{"formula": "HfSe4V", "case": "ultrathin sheet", "xc": "PBEsol", "magnetic moment [μB/atom]": 0.19}
{"formula": "Y3Ni13B2", "sg": "P6/mmm", "case": "at 3 GPa", "expt.": "Y3Ni13B2 (phase not stated) at ambient pressure: saturation moment per atom 0.0139 μB (5 K, in 5 T, weak ferromagnetism)", "xc": "LDA", "magnetic moment [μB/atom]": 0.00}